Simulation summary

Y3CoB7 in Cmcm
functional: r2SCAN
elastic constant (C44): 153 GPa
elastic constant (C55): 144 GPa
elastic constant (C66): 144 GPa

Cu4Au4Sn in I4/m
functional: r2SCAN
elastic constant (C16): 2.4 GPa

B8O in Pm
functional: r2SCAN
elastic constant (C11): 494 GPa
elastic constant (C12): 48.2 GPa
elastic constant (C13): 88.5 GPa
elastic constant (C22): 519 GPa
elastic constant (C23): 114 GPa
elastic constant (C33): 437 GPa

Sr2YGaS5 in Cmc21
functional: r2SCAN
elastic constant (C44): 23.5 GPa
elastic constant (C55): 39.0 GPa
elastic constant (C66): 32.3 GPa

Mg3Rh4B2 in P2/m
functional: r2SCAN
elastic constant (C11): 169 GPa
elastic constant (C12): 96.4 GPa
elastic constant (C13): 115 GPa
elastic constant (C22): 323 GPa
elastic constant (C23): 64.7 GPa
elastic constant (C33): 234 GPa

beta-Na2U2O7
functional: r2SCAN
elastic constant (C44): 46.1 GPa
elastic constant (C55): 42.7 GPa
elastic constant (C66): 29.9 GPa
elastic constant (C15): -13.8 GPa
elastic constant (C25): -23.1 GPa
elastic constant (C35): -39.6 GPa

MoO3 in P63
functional: r2SCAN
elastic constant (C11): 146 GPa
elastic constant (C12): 39.7 GPa
elastic constant (C13): 34.9 GPa
elastic constant (C33): 198 GPa
elastic constant (C44): 43.7 GPa

FeCuAl2 in P4/mmm
functional: r2SCAN
elastic constant (C11): 225 GPa
elastic constant (C12): 105 GPa
elastic constant (C13): 90.4 GPa
elastic constant (C33): 208 GPa
elastic constant (C44): 120 GPa
elastic constant (C66): 129 GPa

Sr2In2Bi2As in C2/m
functional: r2SCAN+rVV10
elastic constant (C46): 0.2 GPa

Rh2O2F3 in C2/c
functional: r2SCAN
elastic constant (C44): 110 GPa
elastic constant (C55): 43.3 GPa
elastic constant (C66): 58.7 GPa
elastic constant (C15): 22.5 GPa
elastic constant (C25): -12.4 GPa
elastic constant (C35): -12.0 GPa

MgPd5As in P4/mmm
functional: r2SCAN
elastic constant (C11): 207 GPa
elastic constant (C12): 130 GPa
elastic constant (C13): 116 GPa
elastic constant (C33): 210 GPa
elastic constant (C44): 66.1 GPa
elastic constant (C66): 81.6 GPa

Ru5Si3 in Pbam
functional: r2SCAN
elastic constant (C11): 325 GPa
elastic constant (C12): 176 GPa
elastic constant (C13): 219 GPa
elastic constant (C22): 456 GPa
elastic constant (C23): 208 GPa
elastic constant (C33): 474 GPa